Simulation summary

[HSE06] KSeCN (space group P21/c): theoretical Eg = 4.95 eV
[r²SCAN+D4] HgAs₂Br₄ (space group P1̄): theoretical Eg = 1.29 eV